PBE0-D3(BJ) on r2SCAN+rVV10 geometries run on amorphous SiO2, one H2O molecule, at one cell's bottleneck, in a ring of 8 Si and 8 O atoms, centred 2.16 Å from the nearest atom of the undisturbed glass, closest contact H to O 2.00 Å (remark: the same calculation in r2SCAN+rVV10 missed its lab check on average over such films; a learned potential made the glass) finished: permeation energy barrier ΔE_perm (top of the easiest pathway through the glass, with the free gas as zero) = 0.21 eV, ETS − E_min for diffusion (TS: highest point of the easiest path through the glass, min: lowest-energy site) = 0.65 eV